First-principles data

DD-r²SCAN gives Ga-site Be neighboring O-site Cl in monoclinic Ga2O3 (minimum-energy configuration at every charge state) (remark: the spin is unsure; not checked against measurements) a ΔV_rel (q = +2, EF = EV) of 3.0 Å3, a relaxation volume ΔV_rel of the +2 charge state, Fermi energy at the conduction band edge of 17.4 Å3, a linear strain dependence of the formation energy under in-plane biaxial tension on (001), defect charge +2, Fermi level pinned at the valence band edge of 106 meV/% and a strain derivative of the defect formation energy under uniaxial tension along [100], charge state +2, Fermi level at the VBM of 91 meV/%. HSE06 on r²SCAN geometries gives a Zn atom (bonded to 4 O; 3.22 Å from the defect) at an O vacancy holding two H (charge +2; as one H on metal and a hydroxyl; the missing O was bonded to 2 Ga and 1 Zn; nearest metals Ga at 1.8 Å, Ga at 1.9 Å, Zn at 2.6 Å, Zn at 3.2 Å and Ga at 3.4 Å) in a-In–Ga–Zn–O with cation ratio In:Ga:Zn = 1:3:6 (remark: such values missed their lab check; a learned potential made the glass) a ⁶⁷Zn quadrupole coupling C_Q (eQV_zz/h) of -28.6 MHz.